{"formula": "tetragonal Ti8Ru3Ag", "sg": "P4/mmm, tetragonal", "xc": "DFT-r2SCAN", "density ρ [g/cm^3]": 7.003, "average nearest-neighbor distance [Å]": 2.689, "a [Å]": 3.055, "c-axis length [Å]": 20.18, "mean distance d_avg of the 8 nearest atoms from the Ru site [Å]": 2.640}
{"formula": "Zr2N2Te", "sg": "Immm", "xc": "DFT-r2SCAN", "hole conductivity effective mass (directional harmonic mean) [mₑ]": 0.690, "total energy with respect to the P63/mmc structure [meV/atom]": 19.26}
{"formula": "monoclinic Cs2CaZn2S4", "sg": "C2/m, monoclinic", "xc": "MGGAC", "conduction-band effective mass [mₑ]": 0.50}
{"formula": "trigonal Ba3TaTi2O9", "sg": "P-3m1, trigonal", "xc": "MACE-MPA-0 (machine-learned potential)", "ΔEf [eV atom⁻¹]": -3.20}
{"formula": "C8H12N4", "sg": "P-1", "case": "-2.4% uniaxial strain along [001]", "xc": "HSE06+D3", "calculated min. direct gap [eV]": 4.892}
{"formula": "trigonal Tl2LiMnH6", "sg": "P-3m1, trigonal", "xc": "PBEsol+SOC", "D(E) averaged from about 0.2 eV below to about 0.2 eV above EF [states/eV per atom]": 0.307, "largest on-site spin moment [μ_B]": 2.062, "maximum absolute local orbital moment [μ_B]": 0.011}
{"formula": "Co2InAg3Cu4", "sg": "Amm2", "xc": "mTASK", "net magnetization [μB/atom]": 0.40}
{"formula": "tetragonal Pd2NiIn", "sg": "P4/mmm, tetragonal", "xc": "DFT-PBEsol", "elastic stiffness coefficient c12 [GPa]": 138.9, "elastic stiffness coefficient c13 [GPa]": 155.5, "elastic stiffness coefficient c33 [GPa]": 212.7, "elastic stiffness coefficient c44 [GPa]": 86.90, "largest on-site spin moment [μ_B]": 0.417, "Poisson's ratio from the Hill-averaged bulk and shear moduli": 0.349}
{"formula": "tetragonal Ru2AgNiAl4", "sg": "P4mm, tetragonal", "xc": "PET-OMat-S (machine-learned potential)", "remark": "without LO-TO splitting", "highest Γ-point phonon frequency [cm^-1]": 361}
{"formula": "WC-type RuB", "xc": "DFT (LDA)", "D(E) averaged from about 0.2 eV below to about 0.2 eV above EF [states/eV per atom]": 0.265, "mean carrier speed at the Fermi energy [10⁵ m/s]": 6.823}
{"formula": "Na2AgTl3S6", "sg": "C2/m", "case": "+1.5% biaxial strain in the (001) plane", "xc": "SCAN+rVV10", "strain energy Es [meV/atom]": 2.886, "half-trace of the in-plane stress tensor (compression negative) [GPa]": 1.586}
{"formula": "rhombohedral Pb3CdS2Se2", "sg": "R3m, rhombohedral", "xc": "TASK", "hole conductivity effective mass (directional harmonic mean) [mₑ]": 0.329}
{"formula": "orthorhombic Ag2O3", "sg": "Fdd2, orthorhombic", "case": "under biaxial strain of +2% in the (100) plane", "xc": "GW (G₀W₀@HSE06)", "calculated min. direct gap [eV]": 1.912}
{"formula": "tetragonal LuNiSi", "sg": "I4_1md, tetragonal", "case": "cell parameters taken from CeNiSi", "xc": "DFT-PBEsol", "elastic stiffness coefficient c33 [GPa]": 151.8, "elastic stiffness coefficient c44 [GPa]": 44.05, "Poisson's ratio from the Hill-averaged bulk and shear moduli": 0.295, "vL (polycrystal) [km s⁻¹]": 4.205, "polycrystalline transverse sound velocity [km s⁻¹]": 2.269, "elastic Debye temperature θD [K]": 286.9}
{"formula": "monoclinic CaMnCl4", "sg": "P2/m, monoclinic", "xc": "DFT-HSE06", "net magnetization [μB/atom]": 0.83}
{"formula": "γ-Mg2GeO4", "case": "under 10 GPa", "xc": "DFT-r2SCAN", "calculated min. direct gap [eV]": 4.433, "experiment": "Mg2GeO4 (spinel, Fd-3m): optical gap = 5.1 eV (film, spectroscopic ellipsometry)"}
{"formula": "monoclinic HfTi2Zn2Al2", "sg": "C2/m, monoclinic", "case": "under biaxial strain of +0.75% in the (001) plane", "xc": "DFT-HSE06", "D(E) averaged from about 0.4 eV below to about 0.4 eV above EF [states/eV per atom]": 0.530, "strain energy Es [meV/atom]": 1.285, "half-trace of the in-plane stress tensor (compression negative) [GPa]": 1.695}
{"formula": "Hf3Cr2C2N3", "sg": "I4mm", "xc": "DFT-HSE06", "largest on-site spin moment [μ_B]": 3.026}
{"formula": "Ga5ScN6", "sg": "Pmm2", "xc": "DFT-r2SCAN", "bulk modulus K [GPa]": 179}
{"formula": "rhombohedral Ga2NAs", "sg": "R3m, rhombohedral", "case": "under biaxial strain of -0.8% in the (0001) plane", "xc": "SevenNet-0 (machine-learned potential)", "strain energy Es [meV/atom]": 0.902, "half-trace of the in-plane stress tensor (compression negative) [GPa]": -0.990}
{"formula": "monoclinic Sr2Ca2MgCdP4", "sg": "Cm, monoclinic", "case": "ε_[100] = -1%, uniaxial", "xc": "DFT-r2SCAN", "a [Å]": 16.53, "unit cell dimension b [Å]": 4.282, "c-axis length [Å]": 7.049, "density ρ [g/cm^3]": 3.435, "average nearest-neighbor distance [Å]": 2.741, "min. Sr–1NN distance [Å]": 3.033}
{"formula": "tetragonal OsSn2", "sg": "I4/mcm, tetragonal", "case": "ε_[100] = +3%, uniaxial", "xc": "DFT-r2SCAN", "remark": "doubtful", "density ρ [g/cm^3]": 11.81}
{"formula": "monoclinic HfGe2SSe5", "sg": "Cm, monoclinic", "xc": "r²SCAN+D3(BJ)", "calculated band gap [eV]": 0.25}
{"formula": "tetragonal Ti2InGe", "sg": "P4/mmm, tetragonal", "xc": "DFT-r2SCAN", "ΔEf [eV atom⁻¹]": -0.37}